Simulation summary

[DFT (r2SCAN)] low-density amorphous InGaZnO4 (5.53 g/cm³), Zn atom (bonded to 5 O; 2.86 Å from the defect) at interstitial H (charge +1; as a hydroxyl; nearest metals Ga at 2.4 Å, Ga at 2.6 Å, Zn at 2.6 Å, Zn at 2.9 Å and Ga at 3.0 Å) (remark: such values missed their lab check; a learned potential made the glass): ⁶⁷Zn quadrupolar coupling constant C_Q = -10.4 MHz, asymmetry parameter of the nuclear quadrupole interaction = 0.47
[r2SCAN+rVV10] freestanding HfO2 membrane with (-101) faces and 8 cation layers, derived from the monoclinic P21/c polymorph, each surface carrying 3 added HCl per 35 Å² (remark: not checked against measurements): surface relaxation of the metal-layer spacing d_1,2 compared with the bulk crystal (first layer outermost, mean of both surfaces) = -4.6 %, surface relaxation of the metal-layer spacing d_2,3 compared with the bulk crystal (first layer outermost, mean of both surfaces) = 2.6 %, surface relaxation of the metal-layer spacing d_3,4 compared with the bulk crystal (first layer outermost, mean of both surfaces) = 0.4 %, surface relaxation of the metal-layer spacing d_4,5 compared with the bulk crystal (first layer outermost, mean of both surfaces) = 0.2 %
[optB88-vdW//rev-vdW-DF2] reaction 1/2 [RhCl(PF3)2]2(g) + 1/4 Si2H6(g) → Rh(s) + 2 PF3(g) + 1/2 SiCl2(g) + 3/4 H2(g) (remark: this method missed its lab check, putting depositions too far uphill): reaction energy (electronic) = 0.97 eV, free energy change of the reaction at 200 °C, 1 bar of each gas = -1.04 eV, free energy change of the reaction at 300 °C, 1 bar of each gas = -1.41 eV, free energy change of the reaction at 400 °C, 1 bar of each gas = -1.78 eV
[r2SCAN on HSE06 geometries] bixbyite indium(III) oxide, Ru_In, charge +2, spin 3/2, on the In site with 6 O at a mean 2.18 Å, about S6 symmetry, nucleus: In with 6 O at 2.10 to 2.33 Å, 3.36 Å from the atom with the most spin, mean of 6 alike (remark: the sign means little, as η is near 1): NQCC of ¹¹⁵In = 166 MHz